compound, space group, system, functional, remark, mean electron mass [electron masses]
monoclinic indium(III) bromide (InBr₃), C2/m, "ultrathin sheet, layer number N = 1", LAK, doubtful, 1.56